transition-state theory on r2SCAN+rVV10 run on amorphous SiO2 with 4.1 OH per nm², Mo(CO)6 adsorbed on a full inhibitor layer of butyl(dimethylamino)dimethylsilane (bound by SiMe2(nBu)(NMe2) + H* → SiC6H15* + C2H7N; 2.1 per nm²), less one molecule per cell,, 1.45 nm² cell (remark: not checked against measurements; one patch of a glass that a learned potential made; the slab has a lower form; with estimated vibrations) finished: molecular desorption activation energy from the local Arrhenius slope at 250 °C = 0.48 eV, log10 A (s⁻¹), molecular desorption, 250 °C = 16.4, log10 of the rate coefficient for molecular desorption in s⁻¹ at 150 °C = 10.7, log10 of the rate coefficient for molecular desorption in s⁻¹ at 250 °C = 11.8, log10 of the rate coefficient for molecular desorption in s⁻¹ at 350 °C = 12.6